Computed values

CaRh4In8 (I4/mmm, No. 139) by r²SCAN => Fermi-level DOS projected onto Ca 3d orbitals (per eV per Ca atom) 0.36, Fermi-level DOS projected onto Rh 4d orbitals (per eV per Rh atom) 0.62, Fermi-level DOS projected onto In 5s orbitals (per eV per In atom) 0.051, Fermi-level DOS projected onto In 5p orbitals (per eV per In atom) 0.34
K2CuMnSe4 (Fddd, No. 70) by r2SCAN+rVV10 => ΔE_f -0.8 eV per atom
BaMgAgGa2 (Imm2, No. 44) by r²SCAN => Fermi-level DOS projected onto Ba 5d orbitals (per eV per Ba atom) 0.78, Fermi-level DOS projected onto Ag 4d orbitals (per eV per Ag atom) 0.044, Fermi-level DOS projected onto Ga 4s orbitals (per eV per Ga atom) 0.043, Fermi-level DOS projected onto Ga 4p orbitals (per eV per Ga atom) 0.51
CaCu3Ni4O12 (Im-3, No. 204) by r2SCAN+U => interband contribution to ε_2 at 3 eV 6.4, interband contribution to ε_2 at 5 eV 3.7
Na3MgMn2O6 (P1, No. 1) by r2SCAN+U => maximum spin moment within an atomic sphere 3.37 Bohr magnetons
YRhBi (P-62m, No. 189) by r²SCAN => (ρλ)_max (worst transport axis) 40.0 ×10⁻¹⁶ Ω m²
BaMgNiF6 (P-31c, No. 163) by r2SCAN+U shifted to the HSE06 gap => n(0) 1.45, high-frequency dielectric constant ε_∞ 2.11, index of refraction at 589 nm 1.46, Δn(λ → ∞) 0.003, double refraction for 589 nm light 0.003, Abbe number (ν_d) 88
Hf2CrAl3 (P63/mmc, No. 194) by r2SCAN + SOC => magneto-crystalline anisotropy energy density K_MCA 4.15 MJ/m³, E_MAE 2.7 meV per magnetic atom, anisotropy field B_a 40 T, hardness parameter κ 8.69, BH_max limit 14 kJ/m³, spin magnetization μ₀M 0.26 T
Sr2CmO4 (Pbam, No. 55) by r²SCAN => conduction-band density-of-states effective mass 4.5 m₀, effective density of states in the conduction band at room temperature 2.4e+20 cm^-3, splitting between the lowest CB and the next like-spin CB 0.13 eV, effective mass of holes 3.5 m₀, hole DOS mass m_dh 7.0 m₀, effective density of states at the valence band edge at room temperature 4.7e+20 cm^-3
NaMg2NpO6 (R3, No. 146) by r2SCAN shifted to the HSE06 gap => n_⊥c (λ = 589 nm) 2.10, refractive index at 589 nm for light polarized along c 2.07
Y4AuZn2Al (R-3m, No. 166) by r²SCAN => calculated E_g 0.0 eV
HfTa4Nb5 (P4/mmm, No. 123) by r²SCAN => DOS(E_F) (with SOC) 1.41 per eV per atom, spin-orbit-corrected cohesive energy E_coh 6.75 eV per atom
RbLuCdSe3 (Cmcm, No. 63) by r2SCAN+rVV10 => energy above the hull (EAH) 30 meV per atom, E_coh per atom 4.00 eV per atom, D_calc 5.89 g cm⁻³
Th4NpS10 (I4/m, No. 87) by r2SCAN shifted to the HSE06 gap => calculated absorption onset energy minus bandgap 0.06 eV, direct absorption edge (α = 10 μm⁻¹) 4.21 eV, coefficient of direct absorption for 589 nm light 0.00 per μm, maximum theoretical PV efficiency for a 0.5-micrometer-thick absorber (direct absorption only) 13.1 %
KEu(NH2)3 (P21/c, No. 14) by r²SCAN => mean Bader basin volume V_Bader of K 21.5 Å³, mean Bader basin volume V_Bader of Eu 19.6 Å³, mean Bader basin volume V_Bader of N 19.2 Å³, mean Bader basin volume V_Bader of H 5.7 Å³
Rb3V3O8 (P-3m1) by r2SCAN+U => dE_g/dP -15.6 meV/GPa, calculated slope of E_g versus the natural logarithm of volume 0.89 eV, calculated hydrostatic deformation potential of the lowest direct gap (dE/d ln V) 0.85 eV, d ln M/d ln V 0.07, inverse volume compressibility 56.9 GPa